r²SCAN run on monoclinic Cu₂SO₃ (space group P2₁/c), (010) plane strained biaxially by +1.6% finished: calculated lowest direct band-gap energy E_dir = 2.107 eV
rev-vdW-DF2 run on monoclinic NbSn₂Te₆ (space group C2/m) finished: DOS within ~0.2 eV of E_F = 0.718 states/eV per atom
r²SCAN run on triclinic AgAlHBr₃ (space group P1) finished: harmonic average of the effective mass of holes over crystal directions = 1.597 m_0
PBEsol run on tetragonal WPt₄Ag₃ (space group I4/mmm) finished: average volume per atom = 16 A^3/atom
MACE-MPA-0 (machine-learned potential) run on tetragonal CoNi₁₂Ga₃ (space group P4/mmm) (remark: without LO-TO splitting) finished: maximum zone-center phonon frequency (no LO-TO splitting) = 261 cm^-1
PET-OMAD-S (machine-learned potential) run on trigonal Ba₂AlGaSn₂H₂ (space group P3m1), uniaxially strained by +0.75% along [0001] finished: average volume per atom = 23 A^3/atom
M08-HX run on monoclinic C₇H₈S (space group P2₁), (010) plane strained biaxially by +1.2% finished: calculated band gap = 6.7 eV
LDA run on tetragonal Ag₃Hg₂In₃Se₈ (space group P-4) (remark: doubtful: it includes the strain energy of another functional's geometry) finished: ΔH_f = -0.3 eV/atom
HSEsol run on tetragonal FeSbO₄ (space group I4₁md), spin polarisation off finished: calculated band gap = 0.0 eV
r²SCAN run on orthorhombic Zr₂TiPt₄Si₄ (space group Immm), uniaxially strained by +2.4% along [010] finished: cell length a = 3.992 Å, cell length b = 6.936 Å, c = 12.87 Å, crystal density = 10.46 g/cc, mean distance to the closest neighbouring atom = 2.498 Å, shortest Si nearest-neighbour distance = 2.355 Å
LAK run on tetragonal SnGe₄Se₃Te₂ (space group I4mm) finished: calculated band gap = 0.3 eV
PBEsol run on trigonal Al₃SbAs₂ (space group P-3m1), P3m1-ordered, unlike-pair fraction 33% finished: DOS within ~0.4 eV of E_F = 0.329 states/eV per atom, energy relative to the P-3m1 ordering with 33% unlike pairs = 3.292 meV/atom